Calculated properties

HfSSe (space group P3m1, #156), uniaxial strain ∥ [0001]: +3%; PBE+D3(BJ); cell parameter a: 3.651 Å; c-axis lattice parameter: 6.103 Å; D_calc: 6.823 g/cm³; avg. NN distance rNN: 2.581 Å; minimum first-shell coordination distance d_min of Hf: 2.536 Å; largest Hf–ligand distance in the first coordination shell: 2.671 Å
SnS₂ (space group I4̄2d, #122); GW (G0W0@LDA); theoretical band-gap energy: 3.04 eV; vs observed: SnS2 (2H, P-3m1): band gap = 2.2 eV (indirect)
TiSe (space group P63/mmc), on the lattice of TiTe; r²SCAN; average DOS within approximately ±0.2 eV of the Fermi level: 1.008 states/eV per atom; average Fermi velocity: 1.893 10⁵ m/s
Ti₂Si₃C₅ (space group P3m1, #156), uniaxial strain ∥ [11̄00]: +2.4%; HSE03; theoretical smallest valence-to-conduction band gap at the same k-point: 1.643 eV
CdHgSe2 (space group P-4m2), +1% biaxial strain in the (001) plane, other dimensions held; revPBE; strain energy Es: 1.697 meV per atom; average in-plane stress (σxx + σyy)/2 (tensile > 0): 0.848 GPa
Hf₂Ti₂VSi₃ (space group Pm, #6), under biaxial strain of -0.75% in the (010) plane; GGA-PBE; theoretical band-gap energy: 0.00 eV
NbWMo₂Se₈ (space group Pmm2, #25), under biaxial strain of -1.5% in the (010) plane; GFN1-xTB (tight binding); average DOS within approximately ±0.4 eV of the Fermi level: 0.315 states/eV per atom; strain energy Es: 4.145 meV per atom; average in-plane stress (σxx + σyy)/2 (tensile > 0): -2.466 GPa
Pb₂ZrSnO₆ (space group P4/mmm, #123); r²SCAN; V/N: 14.0 Å3/atom